DFT results

At the DFT-r2SCAN level, Zn4S2SeTe (Pm) (-2.4% biaxial strain parallel to (001), zero out-of-plane strain) shows a calculated smallest direct gap of 1.220 eV.

At the rev-vdW-DF2 level, PdZrHfS6 (P1) shows a calculated smallest direct gap of 0.841 eV.